DFT results

crystal	space group	system	method	remark	result
CaSc2Zr3N6	P-1	Bi substituting for Zr (site 2 of 2), 1 in 9	HSE06	-	density of states within about 0.4 eV of the Fermi energy 0.160 states/eV per atom
orthorhombic copper(II) tantalate (CuTa₂O₆)	Imm2	-	HSEsol	-	electron effective mass m* 1.68 m₀
trigonal W₃MoSi₂C₆	P3m1	neutral Si vacancy (site 1 of 2), 48 atoms per supercell	PBEsol	-	density of states within about 0.4 eV of the Fermi energy 0.435 states/eV per atom
D0c Pt₃Al	-	W atom occupying a Pt lattice site (site 1 of 2), substitution level 1/24	LDA	doubtful: it includes the strain energy of another functional's geometry	substitutional energy 1.3 eV
chalcopyrite CuBSe₂	-	Li atom occupying a B lattice site, substitution level 1/10	LDA	-	theoretical max. energy gap near E_F 1.875 eV; theoretical E_LUMO − E_HOMO 0.000 eV
trigonal Zr₆CN	P-31c	neutral interstitial N, pure-element reservoirs, 32-atom supercell	r²SCAN	-	formation enthalpy -3.8 eV
Ti3Mo2Ni	P4/mmm	Hf substituting for Mo, 1 in 8	PBEsol	-	substitutional energy 0.6 eV
Ce₂In	-	(11-20) thin film, thickness t ≈ 8 Å	PBEsol	-	theoretical band gap E_g 0.0 eV